First-principles data

Pb2HgSTe2 (space group I4/mmm) by HSE06 => theoretical band-gap energy 0.31 eV